- MgIn₂SnAs₄ (I4̄2m, tetragonal): r2SCAN+rVV10 shear elastic modulus 26 GPa, Young's modulus E 69 GPa
- Y₂TeS₂ (Immm, orthorhombic): r2SCAN+rVV10 shear elastic modulus 25 GPa, Young's modulus E 65 GPa
- Ba₂InOsO₆ (Fm3̄m, cubic): r2SCAN meta-GGA shear elastic modulus 87 GPa, Young's modulus E 220 GPa
- RbC3O3 (C2/m): r2SCAN+rVV10 shear elastic modulus 12 GPa, Young's modulus E 32 GPa
- K₂AuI (I4₁/amd, tetragonal): r2SCAN+rVV10 shear elastic modulus 7 GPa, Young's modulus E 17 GPa
- Hf₃Te (P4/nmm, tetragonal): r2SCAN meta-GGA shear elastic modulus 31 GPa, Young's modulus E 77 GPa
- Sc2Fe (I4/mmm): r2SCAN meta-GGA shear elastic modulus 44 GPa, Young's modulus E 109 GPa
- Bi₁₃O₂₀ (I23, cubic): r2SCAN+rVV10 shear elastic modulus 35 GPa, Young's modulus E 88 GPa
- La₃Cu₁₁ (Immm, orthorhombic): r2SCAN+rVV10 shear elastic modulus 32 GPa, Young's modulus E 86 GPa
- Tm₂Cu₂Pb (P4/mbm, tetragonal): r2SCAN meta-GGA shear elastic modulus 44 GPa, Young's modulus E 111 GPa
- Tl₂Cu₂SnS₄ (Fmm2, orthorhombic): r2SCAN+rVV10 shear elastic modulus 19 GPa, Young's modulus E 49 GPa
- NaCl-type lanthanum monotelluride: r2SCAN+rVV10 shear elastic modulus 24 GPa, Young's modulus E 64 GPa
- Nb₂Pt (P4₂/mnm, tetragonal): r2SCAN meta-GGA shear elastic modulus 107 GPa, Young's modulus E 277 GPa
- Zr7Te (Fm-3m): r2SCAN meta-GGA shear elastic modulus 38 GPa, Young's modulus E 100 GPa
- BaCa₂V₂O₈ (R3̄, rhombohedral): r2SCAN meta-GGA shear elastic modulus 40 GPa, Young's modulus E 105 GPa
- Y₈GaAl₇O₂₄ (P1̄, triclinic): r2SCAN meta-GGA shear elastic modulus 120 GPa, Young's modulus E 303 GPa
- SrAg₂GeS₄ (I222, orthorhombic): r2SCAN+rVV10 shear elastic modulus 20 GPa, Young's modulus E 53 GPa
- TlTiSbO₆ (P312, trigonal): r2SCAN meta-GGA shear elastic modulus 58 GPa, Young's modulus E 153 GPa
- CrAu7 (Fm-3m): r2SCAN meta-GGA shear elastic modulus 26 GPa, Young's modulus E 73 GPa
- CaSn₂O₃ (Pnma, orthorhombic): r2SCAN+rVV10 shear elastic modulus 19 GPa, Young's modulus E 48 GPa
- Sc₂Ti₂O₇ (C2/m, monoclinic): r2SCAN+D4 shear elastic modulus 51 GPa, Young's modulus E 138 GPa
- La₂Ir₅B₄ (Fmmm, orthorhombic): r2SCAN meta-GGA shear elastic modulus 120 GPa, Young's modulus E 304 GPa
- TaNb₂Be₉ (R3̄m, rhombohedral): r2SCAN meta-GGA shear elastic modulus 139 GPa, Young's modulus E 324 GPa
- Ca₃ZnMnO₆ (R3̄c, rhombohedral): r2SCAN meta-GGA shear elastic modulus 75 GPa, Young's modulus E 191 GPa